DFT results

With r2SCAN+U, we obtain for BaF4OV (Fdd2) a bulk modulus B of 53 GPa. With r2SCAN meta-GGA, we obtain for Pd6GeBi2 (Immm) an electronic DOS at the Fermi energy of 0.34 per eV per atom. Calculations on O13Re2S2 (Pbcm) with r2SCAN + SOC yield a VB spin splitting of 0.00 meV, a valence-band spin-splitting coefficient α of 0.00 eV Å, a spin splitting of the conduction band of 0.00 meV and a spin-splitting coefficient αCB of 0.00 eV Å. Calculations on Co3SbSn5 (P2/m) with r2SCAN meta-GGA yield a number of electrons in occupied 5s states per Sb atom of 1.7, a Sb 5s-band center vs. EF (occupied states) of -9.76 eV, a number of electrons in occupied 5p states per Sb atom of 3.2 and a Sb 5p-band center vs. EF (occupied states) of -3.51 eV. Calculations on Ag4BiMg (F-43m) with r2SCAN meta-GGA (remark: metallic, and in good metals electrons carry most of the heat) yield a ratio of bulk to shear moduli (K/G) of 3.58, a longitudinal sound velocity of 3.45 km s⁻¹, a transverse elastic wave velocity vt of 1.56 km s⁻¹, a mean acoustic wave velocity of 1.76 km s⁻¹, a Debye temperature of 191 K and a κph,min of 0.49 W m-1 K-1. Calculations on Ca2RhIrSb2 (Ibam) with r2SCAN meta-GGA yield a ΔEf of -0.77 eV per atom. With r2SCAN meta-GGA, we obtain for Ca6Ge5N2 (Pmmn) a mean Bader atomic volume of calcium of 14.5 Å3, a mean Bader atomic volume of germanium of 31.1 Å3 and a mean Bader atomic volume of nitrogen of 19.4 Å3. Calculations on BiCuIO6 (C2/c) with r2SCAN shifted to the HSE06 gap yield a direct-transition absorption onset at α = 1 × 10⁴ cm⁻¹ of 3.18 eV, a calculated absorption onset relative to the band gap of 0.23 eV, a direct-transition absorption onset at α = 10 × 10⁴ cm⁻¹ of 3.18 eV, a coefficient of direct absorption for 589 nm light of 0.00 per μm and a η_max of an ideal 0.5 μm thick solar cell (direct transitions only) of 1.7 %. Calculations on BaPd4Si4 (I4/m) with r2SCAN meta-GGA yield a stiffness coefficient c16 of 14.9 GPa. Calculations on Hf2N2O (P21/m) with r2SCAN meta-GGA yield a calculated Eg^dir of 2.20 eV and a calculated band gap in the presence of spin-orbit coupling of 1.58 eV. With r2SCAN+U, we obtain for F7Mn12O17 (P1) a ΔEf of -2.10 eV per atom. Calculations on Bi3Se6Sn (P21/m) with r2SCAN+rVV10 yield an avg. Bader charge (Bi) of 1.12 e, an avg. Bader charge (Sn) of 1.06 e and an avg. Bader charge (Se) of -0.73 e. Calculations on CaO6PuTi2 (Pc) with r2SCAN+U yield an E_hull of 0.0 meV/atom and a mass per unit volume of 6.75 g/cm3. With r2SCAN meta-GGA, we obtain for ordered TaW0.8Mo0.2 (P4/mmm) an avg. Im ε_inter for λ from 800 to 2500 nm of 22. With r2SCAN meta-GGA, we obtain for AuGa3Rh4 (P4/mmm) an avg. Bader charge (Rh) of -0.43 e, an avg. Bader charge (Au) of -0.34 e and an avg. Bader charge (Ga) of 0.69 e. Calculations on CrMnZr (Imma) with r2SCAN meta-GGA yield a stiffness coefficient c11 of 216 GPa, a stiffness coefficient c12 of 15.0 GPa, a stiffness coefficient c13 of 43.9 GPa, a stiffness coefficient c22 of 223 GPa, a stiffness coefficient c23 of 44.0 GPa and a stiffness coefficient c33 of 131 GPa.